DFT results

Formula	Symmetry	Method	Hole mass (harmonic mean over directions) [m_e]
MoSeTe	P6$_{3}$mc	rSCAN	1.019
rocksalt SrSe	Fm$\bar{3}$m	DFT-r2SCAN	0.463